First-principles data

formula  symmetry  method  result
Al4NiY2Ge2  I4/mmm  DFT-r2SCAN  Ge quadrupolar coupling constant CQ (absolute value) 11.4 MHz; highest pure quadrupole resonance frequency of germanium 1.90 MHz
Ir2RhNi2  C2/m  DFT-r2SCAN  magnitude of the Ni spin magnetic moment with spin-orbit coupling 0.00 μB
NiTi7C5  Cmcm  DFT-r2SCAN  abs. cross section per particle volume (small sphere in water, 400–700 nm) 13 μm²/μm³; abs. cross section per particle volume (small sphere in water, 700–1350 nm) 5.6 μm²/μm³
PdNi3Ti3As4  Pm  DFT-r2SCAN  E_form -0.75 eV atom⁻¹